At the Stillinger-Weber (force field) level, orthorhombic Cd3Se2S in Cmc21, orthorhombic shows a mixing energy relative to CdS and CdSe in the P63mc structure of 2.348 meV per atom.